Calculated properties

crystal, symmetry, functional, result
RaPd(SeO3)2, "C2/c, monoclinic", r²SCAN, mean Bader effective charge QB of Ra 1.74 e; mean Bader effective charge QB of Pd 0.92 e; mean Bader effective charge QB of Se 2.02 e; mean Bader effective charge QB of O -1.12 e
ZrMoGa, "Imma, orthorhombic", r²SCAN, mean Bader effective charge QB of Zr 1.27 e; mean Bader effective charge QB of Mo -0.57 e; mean Bader effective charge QB of Ga -0.70 e
K6PbI8, Fm-3m, r²SCAN+rVV10, mean Bader effective charge QB of K 0.83 e; mean Bader effective charge QB of Pb 1.02 e; mean Bader effective charge QB of I -0.75 e
LiCd3PS6, Cc, r²SCAN, mean Bader effective charge QB of Li 0.90 e; mean Bader effective charge QB of Cd 0.96 e; mean Bader effective charge QB of P 1.57 e; mean Bader effective charge QB of S -0.89 e
Ti3Rh4Al8, Fm-3m, r²SCAN, mean Bader effective charge QB of Ti 1.30 e; mean Bader effective charge QB of Rh -4.12 e; mean Bader effective charge QB of Al 1.57 e
EuPtGa, "Pnma, orthorhombic", r²SCAN, mean Bader effective charge QB of Eu 1.33 e; mean Bader effective charge QB of Pt -1.52 e; mean Bader effective charge QB of Ga 0.19 e
Zr4NbZn5, "P4/mmm, tetragonal", r²SCAN, mean Bader effective charge QB of Zr 1.13 e; mean Bader effective charge QB of Nb 0.52 e; mean Bader effective charge QB of Zn -1.01 e
Tl2MnBr3Cl, "Immm, orthorhombic", r²SCAN+U+rVV10, mean Bader effective charge QB of Tl 0.74 e; mean Bader effective charge QB of Mn 1.39 e; mean Bader effective charge QB of Br -0.70 e; mean Bader effective charge QB of Cl -0.76 e